r²SCAN + T-matrix and Boltzmann transport gives the Li interstitial in ZB InP (net charge +1 per defect, number density 1 x 10^20/cm^3, scattering by free charge carriers excluded) (remark: this method missed its lab check on dopants that give free carriers; the defect's scattering is probably a little low) a lattice thermal conductivity at 300 K with a boundary scattering length of 20 nm of 4.12 W/m·K, a lattice thermal conductivity at 300 K with a boundary scattering length of 100 nm of 10.2 W/m·K and a lattice thermal conductivity at 300 K with a boundary scattering length of 1000 nm of 24.2 W/m·K.
PBEsol (partly with r²SCAN force constants) + T-matrix and Boltzmann transport predicts that a Ta-for-B substitution in c-BN (net charge +2 per defect, number density 1 x 10^20/cm^3, scattering by free charge carriers excluded) (remark: the same calculation in r2SCAN missed its lab check on dopants that give free carriers; from a small supercell, whose images affect the defect strongly) has a phonon thermal conductivity at 300 K with the defect's mass mismatch but unchanged force constants of 324 W/m·K.